Li$_2$CeMgSe$_4$ (P2/m, #10) was studied in r2SCAN meta-GGA, where its conduction-band density-of-states effective mass equals 40 m₀, its effective density of states in the conduction band at 300 K equals 6.4e+21 cm^-3, its gap to the next-higher conduction band equals 0.00 eV, its valence-band hole effective mass equals 0.94 m₀, its effective hole mass for density of states calculations equals 2.1 m₀ and its N$_V$ (300 K) equals 7.9e+19 cm^-3. LaBiCu$_2$O$_2$Se$_2$ (P4mm, #99) was studied in r2SCAN meta-GGA, where its conduction-band density-of-states effective mass equals 0.24 m₀, its effective density of states in the conduction band at 300 K equals 3e+18 cm^-3, its gap to the next-higher conduction band equals 1.31 eV, its valence-band hole effective mass equals 1.2 m₀, its effective hole mass for density of states calculations equals 3.9 m₀ and its N$_V$ (300 K) equals 1.9e+20 cm^-3. Within r²SCAN+U, BaIn$_2$TiF$_8$ (P2/m, #10) is found to have a conduction-band density-of-states effective mass of 2.8 m₀, an effective density of states in the conduction band at 300 K of 1.2e+20 cm^-3, a gap to the next-higher conduction band of 0.01 eV, a valence-band hole effective mass of 1.3 m₀, an effective hole mass for density of states calculations of 1.8 m₀ and a N$_V$ (300 K) of 6.1e+19 cm^-3. Within r2SCAN meta-GGA, K$_2$AlHF$_4$ (P4/mmm, #123) is found to have a conduction-band density-of-states effective mass of 1.9 m₀, an effective density of states in the conduction band at 300 K of 6.6e+19 cm^-3, a gap to the next-higher conduction band of 2.16 eV, a valence-band hole effective mass of 7.5 m₀, an effective hole mass for density of states calculations of 10 m₀ and a N$_V$ (300 K) of 8e+20 cm^-3. Experiment gives CrSi2 (C40, P6222) a hole mass of 5 m_e (density-of-states, approximate). chromium disilicide (CrSi$_2$) (Fddd, #70) was studied in r2SCAN meta-GGA, where its conduction-band density-of-states effective mass equals 0.97 m₀, its effective density of states in the conduction band at 300 K equals 2.4e+19 cm^-3, its gap to the next-higher conduction band equals 0.61 eV, its valence-band hole effective mass equals 1.2 m₀, its effective hole mass for density of states calculations equals 1.6 m₀ and its N$_V$ (300 K) equals 5.3e+19 cm^-3. Within r²SCAN+rVV10, MgHgSn$_2$P$_4$ (I$\bar{4}$, #82) is found to have a conduction-band density-of-states effective mass of 0.097 m₀, an effective density of states in the conduction band at 300 K of 7.5e+17 cm^-3, a gap to the next-higher conduction band of 0.87 eV, a valence-band hole effective mass of 0.52 m₀, an effective hole mass for density of states calculations of 1.3 m₀ and a N$_V$ (300 K) of 3.9e+19 cm^-3. K$_2$MnGeF$_6$ (R$\bar{3}$, #148) was studied in r²SCAN+U, where its conduction-band density-of-states effective mass equals 1.4 m₀, its effective density of states in the conduction band at 300 K equals 4e+19 cm^-3, its energy separation to the next conduction band of the same spin equals 0.17 eV, its valence-band hole effective mass equals 2.1 m₀, its effective hole mass for density of states calculations equals 4.5 m₀ and its N$_V$ (300 K) equals 2.4e+20 cm^-3. CsSrFeF6 (Imma) was studied in r²SCAN+U, where its conduction-band density-of-states effective mass equals 31 m₀, its effective density of states in the conduction band at 300 K equals 4.3e+21 cm^-3, its energy separation to the next conduction band of the same spin equals 0.03 eV, its valence-band hole effective mass equals 24 m₀, its effective hole mass for density of states calculations equals 12 m₀ and its N$_V$ (300 K) equals 1e+21 cm^-3.